HSE run on In2SbSe in P4/mmm, Sn atom occupying an In lattice site (next to 2 Sb and 4 Se), substituted fraction x = 1/16 finished: density of states within about 0.4 eV of the Fermi level = 0.273 states/eV per atom
r²SCAN run on Zr4SnC2As in P-6m2, Si atom occupying an As lattice site, substituted fraction x = 1/4 finished: density of states within about 0.4 eV of the Fermi level = 0.375 states/eV per atom
GGA-PBEsol run on B2 NpAs finished: density of states within about 0.4 eV of the Fermi level = 2.421 states/eV per atom, spin polarisation near the Fermi level = 89.98 %, largest spin moment on one atom = 3.494 μB [experimental value: NpAs (Fm-3m): ordered moment = 2.5 μB (for Np, 4.2 K)]
N12 run on Mo4Ni3 in Cmmm, Ti atom occupying a Mo lattice site (15-fold site), substituted fraction x = 1/16 finished: density of states within about 0.4 eV of the Fermi level = 1.165 states/eV per atom
HSE run on ordered Ta0.5Nb0.5C in P-6m2, Si atom occupying a C lattice site (next to 3 Nb and 2 Ta), substituted fraction x = 1/16 (remark: doubtful) finished: density of states within about 0.4 eV of the Fermi level = 0.304 states/eV per atom
WC run on SrAg6As2 in P4/mmm, Zn atom occupying an Ag lattice site (site 1 of 3), substituted fraction x = 1/24 finished: density of states within about 0.4 eV of the Fermi level = 0.321 states/eV per atom
r²SCAN run on Hf3MoC2Si2 in P3m1 finished: density of states within about 0.4 eV of the Fermi level = 0.286 states/eV per atom
GGA-PBEsol run on AgCu2GaS4 in Pmn21 finished: density of states within about 0.4 eV of the Fermi level = 0.616 states/eV per atom